DFT results

## amorphous SiO2 surface carrying 4.1 × 10¹⁴ OH/cm², band of the torsion of OH bonded to Si (mixed with the rock of CH2 bonded to C and N; the higher in wavenumber of 2 such; one mode per cell) at the reacting site after the step O-H* + SiMe3(NC4H8) → O-SiMe2(NC4H8)* + CH4, simulation cell of 1.5 nm²
rev-vdW-DF2 results
remark: not checked against measurements; one small patch, and a learned potential made the glass; the product may have lower forms
IR band intensity per simulation cell (electric field along the surface normal): 0.0 km/mol